{"formula": "Cu4NaSe3Te", "sg": "P-6m2", "xc": "r²SCAN", "crystal density [g/cm³]": 5.76, "E_hull (compound itself excluded from the hull) [meV/atom]": 64, "E_coh per atom [eV atom⁻¹]": 3.25, "density of states at the Fermi energy [per eV per atom]": 0.29}
{"formula": "CsWSbO6", "sg": "Imma", "xc": "r²SCAN", "crystal density [g/cm³]": 6.48, "E_hull (compound itself excluded from the hull) [meV/atom]": 6, "E_coh per atom [eV atom⁻¹]": 5.24}
{"formula": "Ti3Sn2O8", "sg": "R-3m", "xc": "r2SCAN+rVV10", "crystal density [g/cm³]": 4.33, "E_hull (compound itself excluded from the hull) [meV/atom]": 86, "E_coh per atom [eV atom⁻¹]": 6.13}
{"formula": "Pd2ZnZr", "sg": "Pmmn", "xc": "r²SCAN", "crystal density [g/cm³]": 9.53, "E_hull (compound itself excluded from the hull) [meV/atom]": -19, "E_coh per atom [eV atom⁻¹]": 4.53, "density of states at the Fermi energy [per eV per atom]": 0.50}
{"formula": "Hf5OsSb2", "sg": "I4/mcm", "xc": "PBE", "crystal density [g/cm³]": 12.84, "E_hull (compound itself excluded from the hull) [meV/atom]": 18, "E_coh per atom [eV atom⁻¹]": 6.21, "density of states at the Fermi energy [per eV per atom]": 0.82}
{"formula": "Heusler LiNi2Sn", "xc": "r²SCAN", "crystal density [g/cm³]": 7.69, "E_hull (compound itself excluded from the hull) [meV/atom]": 20, "E_coh per atom [eV atom⁻¹]": 3.76, "density of states at the Fermi energy [per eV per atom]": 0.57}
{"formula": "monoclinic lithium metavanadate", "xc": "r²SCAN", "crystal density [g/cm³]": 3.03, "E_hull (compound itself excluded from the hull) [meV/atom]": -4, "E_coh per atom [eV atom⁻¹]": 5.48, "measured": "density 3.0005 g/cm³ (monoclinic)"}
{"formula": "Ag2InTaS4", "sg": "I-42m", "xc": "r2SCAN+rVV10", "crystal density [g/cm³]": 5.49, "E_coh per atom [eV atom⁻¹]": 4.25}
{"formula": "As2CeLi3", "sg": "P-3m1", "xc": "r²SCAN", "crystal density [g/cm³]": 4.56, "E_hull (compound itself excluded from the hull) [meV/atom]": -20, "E_coh per atom [eV atom⁻¹]": 3.56}
{"formula": "1T-NbS2", "sg": "P-3m1", "xc": "r²SCAN", "crystal density [g/cm³]": 4.27, "E_hull (compound itself excluded from the hull) [meV/atom]": 43, "E_coh per atom [eV atom⁻¹]": 5.28, "density of states at the Fermi energy [per eV per atom]": 0.67, "measured": "NbS2 (phase not stated): cohesive energy 5.68 eV per atom; NbS2 (rhombohedral, R3m): density 4.4 g/cm³ (298 K)"}
{"formula": "Li3Ni4O8Ti", "sg": "C2/m", "xc": "r²SCAN", "crystal density [g/cm³]": 5.12, "E_hull (compound itself excluded from the hull) [meV/atom]": 23, "E_coh per atom [eV atom⁻¹]": 5.05, "density of states at the Fermi energy [per eV per atom]": 0.22}
{"formula": "I5SbSr4", "sg": "Cmmm", "xc": "r2SCAN+rVV10", "crystal density [g/cm³]": 4.23, "E_hull (compound itself excluded from the hull) [meV/atom]": 27, "E_coh per atom [eV atom⁻¹]": 3.57}